Calculated properties

| Formula | System | Theory | Remark | Stable charge state throughout the Ge band gap [e] |
|---|---|---|---|---|
| interstitial H in the HfO2/Ge(001) interface region | 0.1 Å into the Ge from interface 2, the lower (001) face of Ge against HfO2, bonded to 1 O at charge +1, bonded to 1 O at charge -1 | TASK | one site in one model; shallow levels aren't counted; includes a wider rearrangement of the stack; its depth differs with its charge | 1 |